DFT results

Formula & Symmetry & Case & Method & Remark & Result \\
\hline
Hf_In point defect close to the interface of amorphous HfO2 on amorphous In2O3 & - & 3.0 Å into the amorphous In2O3 from interface 1, at a site bonded to 6 O & DFT-HSE06 & one site in one model; a metastable level; the glass itself may hold the carrier; includes a wider rearrangement of the stack; involves a charge at which the stack's own anions bond to each other; not converged with the cell's size & +3/+2 CTL referenced to the VBM of amorphous In2O3 1.63 eV; (+3/+2) charge transition level below the CBM of amorphous In2O3 0.41 eV; +3/+2 CTL referenced to the VBM of amorphous HfO2 1.88 eV; (+3/+2) charge transition level below the CBM of amorphous HfO2 3.68 eV \\
elementary step NH3(ads) → NH2(ads) + H(ads) on Mo(110) at a toluene precoverage of 1.1 nm⁻² & - & 1.75 nm² cell & harmonic transition-state theory on r2SCAN+rVV10//rev-vdW-DF2 & the same calculation in rev-vdW-DF2 missed its lab check on clean surfaces' barriers & log10 of the rate constant of the forward reaction in s⁻¹ at 200 °C 6.6; log10 of the rate constant of the forward reaction in s⁻¹ at 300 °C 7.6; log10 of the rate constant of the forward reaction in s⁻¹ at 400 °C 8.2; 300 °C reverse rate constant per site at unit coverages, log10(k/s⁻¹) -1.4 \\
fluorinated monoclinic ZrO2(-111), with 18.0 F per nm² & - & reaction Zr(hfac)2* + F* + Hhfac(g) → Zr(hfac)3* + HF(g) at a top Zr atom (originally bonded to 6 F; already out on the surface, 6.4 Å from its lattice site), in a rebuilt form of the surface, 1.33 nm² cell & HSE06-D3(BJ)//r2SCAN+rVV10 & not checked against measurements; crowded by its periodic images; the surface has many rebuilt forms, and lower ones may exist; the surface is metastable, as it has a lower form & energy change on ligand uptake 0.35 eV \\
gas-phase ligand-exchange reaction BBr2CH2CH3 + Zn(C2H5)2 → BBr(CH2CH3)2 + Zn(C2H5)Br & - & - & ωB97X-D3(BJ) & - & length of the new boron–carbon bond in the first reaction product 1.56 Å; Mayer bond order between the newly bonded B and C atoms in the first product 1.15; Hirshfeld charge q(B) in the first product 0.17 e; r_Zn–Br (new bond in product 2) 2.24 Å; Mayer bond order between the newly bonded Zn and Br atoms in the second product 1.04; q(Zn) (Hirshfeld, second product) 0.48 e \\
TS for gas-phase activation of PH3 by RhCl(CO) via oxidative addition to form RhH(PH2)Cl(CO) & - & triplet path & ωB97X-D3(BJ) & - & breaking phosphorus–hydrogen bond distance 2.13 Å; Mayer bond order for the P-H bond being cleaved 0.19; bond-forming Rh···P distance 2.19 Å; MBO(Rh···P) for the bond being formed 1.15; bond-forming Rh···H distance 1.57 Å; MBO(Rh···H) for the bond being formed 0.73 \\
monoclinic hafnia & P2_1/c, #14 & complex formed by a Nb substitutional on Hf and a La substitutional on Hf, in its lowest form at each charge & DFT-HSE06 & the supercell may bias an open shell's anisotropy; its two charges lie on unlike sites or axes; it may have changed its form; not checked against measurements & ε(0/-1) − E_VBM at -2% biaxial (001) strain 4.218 eV \\
InAlP2 & P-4m2, #115 & Sr substitutional on In & DFT-HSE06 & - & distance between Sr and its nearest neighbor P in the +2 charge state 2.88 Å; strontium displacement from the lattice site in the +2 charge state 0.80 Å; distance between Sr and its nearest neighbor P in the 0 charge state 2.81 Å; strontium displacement from the lattice site in the 0 charge state 0.35 Å; distance between Sr and its nearest neighbor P in the -1 charge state 2.78 Å; strontium displacement from the lattice site in the -1 charge state 0.02 Å \\
SiH3Cl(ad) → SiH3(ad) + Cl(ad) on Co/Si-terminated CoSi(100) precovered with CH2CHCH2 at 3.4 × 10¹⁴ cm⁻² & - & 1.17 nm² cell & harmonic transition-state theory on RPBE//rev-vdW-DF2 & the layer rearranges into a higher form than its reference, and a lower one may exist & 300 °C reverse rate constant per site at unit coverages, log10(k/s⁻¹) 2.9; common logarithm of the reaction probability per surface collision from the gas phase at 300 °C, layer blocking not included -16.4 \\
amorphous indium zinc oxide with an atomic In:Zn ratio of 1:5 & - & O atom (bonded to 4 Zn; 3.08 Å from the defect) at interstitial H (charge -1; as a hydroxyl; nearest metals Zn at 2.0 Å, Zn at 2.3 Å, Zn at 2.5 Å, Zn at 2.5 Å and Zn at 2.8 Å) & HSE06 on r2SCAN geometries & such values missed their lab check; a learned potential made the glass; it may ionize in a larger cell; metals trap two of the electrons, and in HSE06 such forms are almost never as stable as charge +1 & oxygen-17 quadrupolar coupling C_Q 3.31 MHz \\
polar orthorhombic (Pca21) Hf0.5Zr0.5O2 with Y on 6.25% of the cation sites and Ta on 6.25% of the cation sites & - & clamped to the polar phase's (001) plane at -2% biaxial strain, in its own lowest orientation, one quasi-random Hf14Zr14Y2Ta2O64 cell & DFT-PBEsol & not checked against measurements & calculated band gap E_g (counting any defect levels) 3.68 eV \\
Br-covered Si(111) at 1.3 Br atoms/nm², starting from the clean (2×2) reconstruction with adatoms and rest atoms & - & reaction 1/2 Br2(g) → Br(surface), 1.53 nm² cell & RPBE//r2SCAN+rVV10 & r2SCAN+rVV10 missed its lab check on metals & average reaction energy from zero to this coverage -1.90 eV \\
unmodified rhodium (111) & - & ordered monolayer of the alcohol C8H18O (R-OH → RO* + ½ H2, R = octyl), 5.36 molecules per nm², 1 per cell & BEEF-vdW on rev-vdW-DF2 geometries & this kind of calculation missed its lab check; such changes were mostly too negative & ΔΦ -1.45 eV \\
Ag on Ti's site in amorphous TiB2 & - & mean over sites & DFT-r2SCAN & not checked against measurements; a learned potential made the glass & substitutional formation energy referenced to bulk Ag and bulk Ti 3.56 eV \\
aqueous cleavage of the Si-Ge bond of SiH2-Ge on an edge of a ten-atom cage cut from silicon and capped with H, as on a (100) face, with Si elsewhere (a cluster model of SiGe) by OH⁻ & - & 3 further explicit waters, etchant at 1 mol/L, direct path with no adduct & ωB97M-V/SMD//B3LYP-D4 & this method missed its lab check; ωB97M-V's barriers for Ge and SiGe are far above those from measured etch rates & ΔE‡_elec(gas) contribution to ΔG‡ (25 °C) -82.4 kJ/mol; solvation part of ΔG_act (continuum model, T = 25 °C) 76.9 kJ/mol; ZPE contribution to ΔG‡ at 25 °C 1.9 kJ/mol; thermal enthalpy contribution to the Gibbs free energy of activation at 25 °C -0.3 kJ/mol; −TΔS contribution to ΔG‡ at 25 °C 56.2 kJ/mol \\
α-cristobalite SiO2(101) with 4.9 single silanols per nm² & - & band of the O-H stretch of weakly hydrogen-bonded OH bonded to Si (the higher in wavenumber of 2 such; one mode per cell) at the reacting site before the step In-O-H* + HfCl4 → In-O-HfCl3* + HCl (earlier: InMe3 binds at O-H and loses Me as CH4, then H2O replaces the grafted group's Me with OH, releasing CH4 (twice)), 1.6 nm² cell & DFT-PBEsol & not checked against measurements; rough, from few k-points & I_IR per cell (in-plane, x + y) 400 km/mol \\
reaction Co(acac)2* → Co(CH3C(O)CHC(CH2)O)(acac)* + H* on Si-terminated CoSi2(111) precovered with 16.1 Si per nm² & - & 1.49 nm² cell, acac: acetylacetonate & harmonic transition-state theory on rev-vdW-DF2 & this method missed its lab check on clean surfaces' barriers; may be too fast, as any rise to the separated fragments isn't counted & log10 of the rate constant of the forward reaction in s⁻¹ at 200 °C 2.6; log10 of the rate constant of the forward reaction in s⁻¹ at 300 °C 4.2; log10 of the rate constant of the forward reaction in s⁻¹ at 400 °C 5.4; reactive sticking coefficient at 300 °C (log10) 0.0 \\
oxygen vacancy with an added hydrogen atom near the interface of SiO2 deposited on the polar faces of GaN & - & 2.5 Å into the amorphous SiO2 from interface 1, the Ga face, (0001), of GaN against SiO2 & DFT-HSE06 & one site in one model; the passivant doesn't stay bonded at the defect; the defect moves or rebonds away from this site; this method missed its lab check & thermodynamic charge transition level ε(+3/+1) referenced to the GaN valence band maximum 1.52 eV \\
reaction AlH3(N(CH3)3)* → AlH3* + N(CH3)3* on Al-terminated γ-TiAl(110) precovered with 3.7 CH3CH(CH3)O per nm² & - & 1.37 nm² cell & harmonic transition-state theory on rev-vdW-DF2 & this method missed its lab check on clean surfaces' barriers; the layer rearranges into a higher form than its reference, and a lower one may exist; the search may have missed a lower arrangement of the layer; the barrier may be far too high, as the top wasn't joined to the reactant; no saddle, as the path falls straight to the products; may be too fast, as any rise to the separated fragments isn't counted & common logarithm of the reaction probability per surface collision from the gas phase at 300 °C, layer blocking not included -5.7 \\
MoCl4* scission to MoCl3* + Cl* on Si-terminated Mo3Si (110) precovered by 7.4 Cl nm⁻² & - & 1.35 nm² cell & optB88-vdW//rev-vdW-DF2 & the same calculation in rev-vdW-DF2 missed its lab check on clean surfaces' barriers; the layer rearranges into a higher form than its reference, and a lower one may exist; any barrier to entering the layer is left out & energy of the activated complex relative to the reactant in the gas phase -0.18 eV \\
RuF5(ads) → RuF4(ads) + F(ads) on Ru(0001) at an Al precoverage of 13.8 nm⁻² & - & 1.02 nm² cell & harmonic transition-state theory on rev-vdW-DF2 & this method missed its lab check on clean surfaces' barriers; an adsorbed state may be short-lived; it may split as it lands; may be too fast, as any rise to the separated fragments isn't counted; further bonds break past the saddle & log10 of the rate constant of the forward reaction in s⁻¹ at 200 °C 12.8; log10 of the rate constant of the forward reaction in s⁻¹ at 300 °C 12.9; log10 of the rate constant of the forward reaction in s⁻¹ at 400 °C 12.9 \\
P substituting for Al at the coincidence interface of Al-terminated θ-CuAl2(001) with N-terminated WC-type TaN(0001) & - & one solute atom per 1.08 nm², matched at 3:15 surface cells, rotated by 15°, TaN strained by 0.1% and -3.7% & DFT-PBEsol & not checked against measurements; an idealized interface, with no sites tried inside the TaN & E_seg at the most stable segregation site, relative to a substitutional site in bulk CuAl2 (negative if bound) -0.62 eV \\
In on the P site near the interface of Al2O3 on In-terminated InP(001) & - & 4.7 Å into the InP from interface 2, the lower cation-terminated (001) face of InP against Al2O3, at a site bonded to 4 In & DFT-HSE06 & one site in one model; this method missed its lab check & 0/-1 CTL referenced to the VBM of amorphous Al2O3 2.24 eV; (0/-1) charge transition level below the CBM of amorphous Al2O3 3.19 eV \\
HfI4(ads) on HfSi(210) (Si-term., b < c < a) & - & - & detailed balance with unit sticking on RPBE//rev-vdW-DF2 & the same calculation in rev-vdW-DF2 missed its lab check on binding energies & log10 of the desorption rate constant in s⁻¹ at 200 °C 3.1; log10 of the desorption rate constant in s⁻¹ at 300 °C 5.6; log10 of the desorption rate constant in s⁻¹ at 400 °C 7.3 \\
tungsten diselenide (WSe2) & - & knocked-on tungsten atom, 2H polytype, bonded to 6 Se, 150-atom cell at 0 K, at r2SCAN+rVV10's lattice, kicked along [0.69 0.31 -1 -0.51], 31° from pointing at a bonded neighbour, on a line that passes 1.3 Å from the Se atom 2.2 Å ahead & r2SCAN molecular dynamics & - & peak displacement of the struck atom (27.1 eV recoil) 4.21 Å; peak displacement of the struck atom (29.7 eV recoil) 4.36 Å \\
amorphous In3GaZn2O8 with an amorphous HfO2 overlayer & - & O atom (bonded to 2 Hf at 1.97 to 2.04 Å and 1 Zn at 2.08 Å; 2.5 Å from the defect's centre; 1.6 Å into the amorphous HfO2 from the interface) at interstitial O (charge -2; 0.7 Å into the amorphous HfO2 from the interface) in a stack & DFT-HSE06 & one small model of the interface; includes a wider rearrangement of the stack & ground-state intrinsic atomic orbital (IAO) charge on the oxygen atom -0.85 e \\
amorphous In-Ga oxide (In:Ga = 1:5) & - & O atom (bonded to 3 Ga; 3.09 Å from the defect) at interstitial H (charge +1; as a hydroxyl; nearest metals Ga at 2.4 Å, Ga at 2.5 Å, Ga at 2.6 Å, Ga at 2.8 Å and Ga at 3.1 Å) & DFT-r2SCAN & such values missed their lab check; a learned potential made the glass; includes a lasting rearrangement of the glass & oxygen-17 quadrupolar coupling C_Q 7.22 MHz; EFG asymmetry parameter η 0.24 \\
α-aluminum oxide & R-3c, #167 & complex formed by a N substitutional on O and a Ga substitutional on Al, charge 0, spin 1/2, about C1 symmetry, nucleus: Al with 5 O at 1.84 to 2.02 Å and 1 N at 2.01 Å, 2.01 Å from the atom with the most spin & DD-PBE0 on HSE06 geometries & - & ²⁷Al quadrupolar coupling constant -3.53 MHz; net spin within the atom's Voronoi cell 0.013 electrons \\
aqueous conversion of [Zr(C2H4NO2)(OH)2(H2O)3]⁺ (pentagonal bipyramidal, singlet, ligand bound by 1 amine N and 1 carboxyl O) to [Zr(C2H5NO2)(OH)3(H2O)2]⁺ (octahedral, singlet, ligand bound by 1 carboxyl O, protonated at amine N) & - & balanced by liquid water; ligand, in any protonation state: glycinate & r2SCAN-D4/SMD//B3LYP-D4 with no outer waters & not checked against measurements & change in standard Gibbs free energy at 25 °C -3.5 kJ/mol \\
a bilayer of PtSSe (S-Pt-Se from the bottom) on GaS in AbbA BcA stacking & - & sites lettered from the bottom, anions in capitals, strained to a common lattice & r2SCAN+rVV10 & not checked against measurements & interlayer gap Δz between the interfacial atomic planes 3.022 Å; ΔV (top vacuum − bottom vacuum) 514.1 mV; interlayer shear frequency ω_S in the rigid-layer model 17.8 cm⁻¹; interlayer breathing mode of rigid layers 28.4 cm⁻¹; transferred electron density Δn (bottom layer → top layer) 6.72 ×10¹² cm⁻² \\
interstitial H in a-InGaZnO4 at a reduced density of 4.75 g/cm³ & - & 168-atom sample no. 4 & HSE06 (relaxed in HSE06) & a learned potential made the glass; the activation energy is too high, to judge by measurements & E_m (long-range, from the deepest site), q = +1 1.22 eV \\
W & Pm-3n & A15 structure, in shear on (001) along [010], other stresses relaxed & DFT-r2SCAN & - & relative change in shear-plane spacing at 1.4% shear strain 0.0 %; relative change in shear-plane spacing at 3.5% shear strain 0.0 %; relative change in shear-plane spacing at 7% shear strain 0.1 %; relative change in shear-plane spacing at 10.5% shear strain 0.2 %; relative change in shear-plane spacing at 14% shear strain 0.4 %; relative change in shear-plane spacing at 17.5% shear strain 0.6 % \\
gas-phase ligand-exchange reaction WCl5 + GeH4 → WHCl4 + GeH3Cl & - & - & ωB97X-D3(BJ) & - & entropy of activation at 298 K and 1 bar (doublet pathway, from separated reactants) -142.7 J/(mol K); change in zero-point energy on going from the free reactants to the doublet transition state 7.7 kJ/mol \\